Calculated properties

Rb₃TaPoSe₃ in R3m / r2SCAN+rVV10 / formation energy from the elements -1.2 eV per atom
K3NiPd2O6 in C2/m / r2SCAN+U / average K Bader charge 0.82 e / average Ni Bader charge 1.28 e / average Pd Bader charge 1.29 e / average O Bader charge -1.05 e
Cr2Ni5Rh2 in C2/m / r2SCAN / ωp 2.66 eV / rms band velocity at the Fermi level 1.70 ×10⁵ m/s / resistivity–mean free path product (ρλ) 13.1 ×10⁻¹⁶ Ω m² / ħω_p,min 2.53 eV / maximum plasma frequency 2.81 eV / ρλ product along the best axis 12.4 ×10⁻¹⁶ Ω m²
Zr₃Ag in Pm3̄n / r2SCAN / absorptive part of the interband relative permittivity at 0.5 eV 57 / absorptive part of the interband relative permittivity at 0.75 eV 48 / absorptive part of the interband relative permittivity at 1 eV 48 / absorptive part of the interband relative permittivity at 1.25 eV 42 / absorptive part of the interband relative permittivity at 1.5 eV 49 / absorptive part of the interband relative permittivity at 2 eV 22
C₄H₆CdClN₃O₃S in P1̄ / r2SCAN+rVV10 / elastic modulus c11 40.4 GPa / elastic modulus c12 19.2 GPa / elastic modulus c13 28.6 GPa / elastic modulus c22 61.7 GPa / elastic modulus c23 21.2 GPa / elastic modulus c33 44.4 GPa
BiCmI₆ in C2 / r2SCAN+rVV10 shifted to the HSE06 gap / zero-frequency electronic refractive index 2.28 / clamped-ion dielectric permittivity ε(∞) 5.20 / real refractive index (589 nm) 2.42 / zero-frequency electronic birefringence Δn(0) 0.035 / birefringence value (Δn) at λ = 589 nm 0.045 / V-number 12
Rb₂MnSnTe₄ in Fddd / r2SCAN+rVV10 / EFG Vzz (Rb) -1.99 ×10²¹ V/m² / electric field gradient asymmetry η at the rubidium nucleus 0.85 / absolute value of eQV_zz/h at the rubidium nucleus 6.43 MHz / maximum rubidium nuclear quadrupole resonance (NQR) frequency 3.59 MHz / EFG Vzz (Mn) -0.63 ×10²¹ V/m² / electric field gradient asymmetry η at the manganese nucleus 0.26
LiSrTeBr in R3̄m / r2SCAN+SOC / valence-band spin splitting 0.00 meV / valence-band spin-splitting constant 0.00 eV Å / spin splitting ΔCB 0.00 meV / spin-splitting coefficient α for conduction electrons 0.00 eV Å
Y2O(CN2)2 in C2/c / r2SCAN shifted to the HSE06 gap / threshold energy for direct absorption of 1 per micrometer 4.99 eV / computed E_onset − Eg 0.25 eV / threshold energy for direct absorption of 10 per micrometer 5.28 eV / 589 nm absorption coefficient due to k-conserving transitions 0.00 per μm / η_max of an ideal 0.5 μm thick solar cell (direct transitions only) 0.0 %
CaYFe2O6 in Pmn21 / r2SCAN+U / conduction-band effective mass 0.89 m0
EuSnI₄ in P2/m / r2SCAN+rVV10 / net magnetization 1.2 μB/atom
K₂NiSnO₄ in C2 / HSE06 / computed band gap Eg 3.0 eV
Mg5Pt6Zn in Immm / r2SCAN / EFG Vzz (Zn) 1.06 ×10²¹ V/m² / electric field gradient asymmetry η at the zinc nucleus 0.82 / absolute value of eQV_zz/h at the zinc nucleus 3.11 MHz / maximum zinc nuclear quadrupole resonance (NQR) frequency 0.849 MHz
Sr₄BiS₂ in Cmcm / r2SCAN+rVV10 shifted to the HSE06 gap / refractive index na at 589 nm 2.80 / refractive index along the b axis at 589 nm 2.55 / refractive index at 589 nm for light polarized along c 2.58
Nb₃VMn₂ in P4/mmm / r2SCAN / mean imaginary part of the interband dielectric function from 800 to 2500 nm 39
V₃Ru₄Si in R3̄m / r2SCAN / density of states at the Fermi energy 0.67 per eV per atom